With DFT-LDA, we obtain for cubic CdCuAl4O8 (space group F-43m) (remark: doubtful) a D(E) averaged from about 0.4 eV below to about 0.4 eV above EF of 0.253 states/eV per atom and a spin polarization P close to the Fermi level of -69.68 %.

Calculations on tetragonal Ni11Ge2Te4 (space group P4mm) (at a pressure of 2 GPa) with DFT-LDA yield a D(E) averaged from about 0.4 eV below to about 0.4 eV above EF of 0.704 states/eV per atom.

With DFT (PBEsol), we obtain for CaMn4O8 (space group R-3m) a D(E) averaged from about 0.4 eV below to about 0.4 eV above EF of 0.391 states/eV per atom and a spin polarization P close to the Fermi level of -98.61 %.

With DFT (PBEsol), we obtain for trigonal RuCu9Al2 (space group P-3m1) (at a pressure of 5 GPa) a D(E) averaged from about 0.4 eV below to about 0.4 eV above EF of 0.465 states/eV per atom.

Calculations on monoclinic NbW3S8 (space group Cm) with GFN1-xTB (tight binding) yield a D(E) averaged from about 0.4 eV below to about 0.4 eV above EF of 0.551 states/eV per atom.

With DFT (PBEsol), we obtain for trigonal HfZr2N3 (space group P-3m1) (-1.2% [11-20] uniaxial strain) a D(E) averaged from about 0.4 eV below to about 0.4 eV above EF of 0.319 states/eV per atom, a strain energy Es of 1.779 meV/atom and a uniaxial normal stress (compression negative) of -4.065 GPa.

Calculations on hexagonal Fe2Nb (space group P63/mmc) (constrained to the Fe2Mo lattice) with DFT (PBEsol) yield a D(E) averaged from about 0.4 eV below to about 0.4 eV above EF of 1.253 states/eV per atom and a maximum local spin moment of 0.500 μB.

Calculations on orthorhombic Si8CGe7 (space group Amm2) (-1% [100] uniaxial strain) with DFT (PBEsol) yield a D(E) averaged from about 0.4 eV below to about 0.4 eV above EF of 0.077 states/eV per atom, a strain energy Es of 0.843 meV/atom and a uniaxial normal stress (compression negative) of -1.365 GPa.